| crystal | space group | system | theory | ¹⁷O A_iso [MHz] | A_dip(¹⁷O) (A∥ = A_iso + 2A_dip) [MHz] | ¹⁷O CQ [MHz] | net unpaired spin inside the atomic Voronoi polyhedron [electrons] |
|---|---|---|---|---|---|---|---|
| ZrHfO4 | Pc | nitrogen atom occupying an oxygen lattice site adjacent to a fluorine atom occupying an oxygen lattice site, polar orthorhombic phase, Hf and Zr in alternate (001) planes, charge -1, spin 1/2, on the O site with 1 Hf and 2 Zr at a mean 2.11 Å and the O site with 2 Hf and 2 Zr at a mean 2.19 Å, about C1 symmetry, nucleus: O with 2 Zr at 2.01 to 2.20 Å and 1 Hf at 2.08 Å, 2.2 Å from the atom with the most spin | DD-PBE0 on HSE06 geometries | -5.09 | -3.71 | 1.80 | 0.056 |